DFT results

PtCoMo3N in P2_13 by r2SCAN meta-GGA -> bare plasma frequency ωpl 1.70 eV, √⟨v_F²⟩ 1.36 ×10⁵ m/s, figure of merit ρ0λ 25.0 ×10⁻¹⁶ Ω m², current spin polarisation P 3 %
C14H12Br2O6Zn in C2/c by r2SCAN+rVV10 -> O 2p orbital occupancy per atom 4.9, mean energy of the filled oxygen 2p states measured from the valence band edge -3.68 eV, Br 4p orbital occupancy per atom 5.0, mean energy of the filled bromine 4p states measured from the valence band edge -1.89 eV
MgSn2F6 in P21/c by r2SCAN meta-GGA -> elastic constant C11 36.5 GPa, elastic constant C12 6.5 GPa, elastic constant C13 3.1 GPa, elastic constant C22 18.2 GPa, elastic constant C23 6.8 GPa, elastic constant C33 12.6 GPa
AlCa3As3 in Pnma by r2SCAN shifted to the HSE06 gap -> theoretical E_onset − Eg 0.53 eV, direct optical absorption onset E_onset at 10 μm⁻¹ 2.68 eV, 589 nm absorption coefficient due to k-conserving transitions 1.8 per μm, ideal solar conversion efficiency of a 0.5 micron thick PV cell without phonon-assisted absorption 18.2 %